Computed values

[r2SCAN meta-GGA] interstitially incorporated O close to where the SiO2 film meets the 4H-SiC(11-20) substrate, 1.0 Å into the amorphous SiO2 from interface 2, bonded to 2 Si at charge +2, bonded to 2 Si at charge -2 (remark: one site in one model; includes a wider rearrangement of the stack; its rebonding leaves an atom further out short of a bond; the defect moves or rebonds away from this site; its depth differs with its charge; the same calculation in HSE06 missed its lab check): effective correlation energy U (charge 0) = 0.53 eV